formula	symmetry	case	functional	remark	result
monoclinic HfO2	-	Pd in an interstitial position (Pd_i)	r²SCAN with HSE06 band edges	-	E(2+/3+) - E_VBM 0.36 eV; E_CBM - E(2+/3+) 5.33 eV; E(+/2+) - E_VBM 2.93 eV; E_CBM - E(+/2+) 2.75 eV; E(0/+) - E_VBM 3.04 eV; E_CBM - E(0/+) 2.65 eV
ordered Hf0.5Zr0.5O2	Pc, no. 7	Y–W defect pair (YZr–WHf), ordered mixed crystal	DFT (r2SCAN)	some electrons of W_Hf–Y_Zr(-7) may be the host's own; W_Hf–Y_Zr(-7) may not be converged; some electrons of W_Hf(-6) may be the host's own; W_Hf(-6) may not be converged; the host may rearrange around W_Hf(-6)	binding energy for (W_Hf-Y_Zr) (q = -7) formed from W_Hf (q = -6) + Y_Zr (q = -1) (positive means attraction) -0.31 eV
bixbyite In2O3	Ia-3	Zr on In's site next to a vacancy of O	PBE0	-	E(2+/3+) - E_VBM 2.72 eV; E(+/2+) - E_VBM 2.75 eV
ZnGa2O4	Imma	Zn migration by the vacancy mechanism, charge: 2, path: the easiest that leads in all three directions	r²SCAN on a learned potential's paths	-	3D migration barrier 3.96 eV
Hg2 P2 Se6	C2/c, no. 15	Se monovacancy (VSe), Wyckoff position 8f (0.21, 0.11, 0.16)	r²SCAN+rVV10 with HSE06 band edges	-	PL band width W(300 K) for hole capture by the -2 state 0.35 eV
(11-1)-oriented C30H26Cu3N4O10 surface	P-1, no. 2	outermost layer H (out of C2H2), subsurface COH3 (out of C2O3H4), H, CO2H (out of C2O3H4), 2 C, O, CuH, H, C2H (out of C2H2) and C3NH, from the bulk band edges	hybrid DFT (HSE06)	-	ionisation energy 5.22 eV
KBOF2	P21/c	K vacancy, site 4e at 0.1 0.09 0.43, in the growth that favours it most	r²SCAN with HSE06 band edges	further charges may be stable	defect formation energy E^f for a mid-gap Fermi level -0.15 eV
TiNb5C5	C2/m	(001) surface, ending in half a plane of Nb over NbC	DFT (r2SCAN)	-	outward relaxation of surface Nb atoms relative to the slab center -0.22 Å